First-principles data

At the HSE06 hybrid DFT level, a lanthanum–zirconium defect pair (La(Hf)–Zr(Hf)) in baddeleyite-type HfO2 (charge +1, spin 1, about C1 symmetry, nucleus: O with 1 Zr at 2.09 Å, 2 Hf at 2.11 to 2.25 Å and 1 O at 2.29 Å, 2.29 Å from the atom with the most spin) shows a ¹⁷O HFC principal value A_ii (lowest in magnitude) of 7.70 MHz, a principal component of A(¹⁷O) with the second-largest magnitude of 8.29 MHz, a ¹⁷O A-tensor eigenvalue of largest magnitude of -97.1 MHz and a core-polarisation term of the isotropic ¹⁷O HFCC of 30.1 MHz.

According to HSE06 hybrid DFT, a nitrogen–titanium defect pair (N(O)–Ti(Zr)) in monoclinic ZrO2 in P2_1/c, no. 14 (charge 0, spin 1/2, on the O site with 3 Zr at a mean 2.09 Å, about C1 symmetry, nucleus: O with 3 Zr at 2.05 to 2.16 Å, 2.83 Å from the atom with the most spin) (remark: this charge is never the stable one) has a ¹⁷O HFC principal value A_ii (lowest in magnitude) of -1.25 MHz, a principal component of A(¹⁷O) with the second-largest magnitude of -1.46 MHz, a ¹⁷O A-tensor eigenvalue of largest magnitude of -12.6 MHz and a core-polarisation term of the isotropic ¹⁷O HFCC of 2.98 MHz.

At the HSE06 hybrid DFT level, a gallium–vacancy defect pair (Ga(Al)–V(Al)) in alpha-Al2O3 in R-3c, no. 167 (charge 0, spin 3/2, about C1 symmetry, nucleus: O with 4 Al at 1.86 to 2.07 Å, 4.82 Å from the atom with the most spin) (remark: a state with opposed spins is lower; the ground state is unsure) shows a ¹⁷O HFC principal value A_ii (lowest in magnitude) of -3.06 MHz, a principal component of A(¹⁷O) with the second-largest magnitude of -3.14 MHz, a ¹⁷O A-tensor eigenvalue of largest magnitude of -27.8 MHz and a core-polarisation term of the isotropic ¹⁷O HFCC of 6.71 MHz.